DFT results

compound	space group	system	functional	remark	surface energy [J/m2]	measured
HfNb2Si2	P4/mbm	(100) surface, 10.2 Å film	HSE06	doubtful: it includes the strain energy of another functional's geometry	2.90	-
D019 Fe3Ga	P63/mmc	(10-10) surface, 4.4 Å film	GAM	doubtful: it includes the strain energy of another functional's geometry	1.87	-
trigonal BaRu2O6(11-20) surface	P-31m	t_film = 5.3 Å	PBEsol	-	0.63	-
tetragonal RbLi2F3(1 0 0) surface	I4/mmm	t_film = 7.7 Å	r²SCAN	-	0.48	-
monoclinic Ba2MgB2S6(1 0 0) surface	C2/m	t_film = 9.9 Å	HSE06	-	0.40	-
tetragonal FePt5Zn4(1 1 0) surface	P4/mmm	t_film = 7.9 Å	r2SCAN+rVV10	-	2.22	-
hexagonal ScNiAl(10-10) surface	P-62m	t_film = 5.9 Å	PBEsol	-	1.93	-
monoclinic Sc6BiSe3(0 1 0) surface	P21/m	t_film = 3.8 Å	HSE06	doubtful: it includes the strain energy of another functional's geometry	0.90	-
tetragonal Ca4Pd2N(1 0 0) surface	I4/mmm	t_film = 11.7 Å	PBEsol	-	0.66	-
rhombohedral Sc4Rh2NiGa(10-10) surface	R-3m	t_film = 6.5 Å	r²SCAN	-	1.64	-
cubic NiCuAl2(1 1 0) surface	Fm-3m	t_film = 4.1 Å	EAM (force field)	-	1.20	-
In4AlPAs4	I-4m2	(100) surface, 4.2 Å film	r²SCAN	-	0.53	-
orthorhombic ordered Mg0.5Cd0.5S0.5Se0.5(1 0 0) surface	Pmn21	t_film = 10.4 Å	HSE06	-	0.39	-
tetragonal La2YNi2B2N3(1 0 0) surface	I4/mmm	t_film = 5.5 Å	r²SCAN	-	1.75	-
tetragonal Sc5SnBi4(1 1 0) surface	I4/m	t_film = 6.6 Å	BEEF-vdW	doubtful: it includes the strain energy of another functional's geometry	0.73	-
tetragonal IrPdGe(1 0 0) surface	P4/nmm	t_film = 3.8 Å	PBEsol	-	1.67	-
triclinic Pt2Cu13(1 0 0) surface	P-1	t_film = 10.6 Å	r²SCAN	-	1.83	-
CaAg2TeSe4	Imma	(110) surface, 11.3 Å film	LDA	doubtful: it includes the strain energy of another functional's geometry	0.42	-
SiC	Amm2	(010) surface, 9.4 Å film	MACE-MPA-0 (machine-learned potential)	-	1.90	SiC (phase not stated): mean surface energy = 2.8 J/m² (ceramic)
tetragonal NbPd2Al3(1 0 1) surface	P4/mmm	t_film = 14.1 Å	MS-PBEl	doubtful: it includes the strain energy of another functional's geometry	1.90	-
monoclinic PtAg3(0 1 0) surface	C2/m	t_film = 7.1 Å	LDA	doubtful: it includes the strain energy of another functional's geometry	1.72	-
hexagonal ZrIrAs(11-20) surface	P-6m2	t_film = 8.7 Å	PBEsol	-	1.96	-
cubic MgPd2Ga(1 1 0) surface	Fm-3m	t_film = 4.4 Å	CHGNet 0.3.0 (machine-learned potential)	-	0.43	-
hexagonal Zr2PtPdGa2(11-20) surface	P-6m2	t_film = 11.2 Å	r²SCAN	-	1.87	-
Nb2Ru3Al	P4/mmm	(101) surface, 11.7 Å film	r2SCAN+SOC	-	2.83	-
Cu4MnSe4	I-42m	(001) surface, 11.1 Å film	PET-OMat-S (machine-learned potential)	-	0.52	-
monoclinic La3In2Ga2(0 1 0) surface	C2/m	t_film = 10.4 Å	HSE06	doubtful: it includes the strain energy of another functional's geometry	0.96	-
orthorhombic lead chloride(1 0 0) surface	-	t_film = 7.7 Å	TPSS	doubtful: it includes the strain energy of another functional's geometry	0.10	-
O3-NaCoO2	R-3m	(11-20) surface, 4.3 Å film	r²SCAN	doubtful: the run may have ended in a false, metastable or unconverged electronic or spin state	1.68	-
rhombohedral Fe2Co3(10-11) surface	R-3m	t_film = 4.2 Å	PBEsol	not the ground state	2.84	-
monoclinic Ta3MoN4(1 1 0) surface	P2/m	t_film = 10.0 Å	MACE-MPA-0 (machine-learned potential)	-	1.92	-
orthorhombic MnPt3Cu(1 1 0) surface	Cmcm	t_film = 7.6 Å	AM05	not the ground state; doubtful: it includes the strain energy of another functional's geometry	2.51	-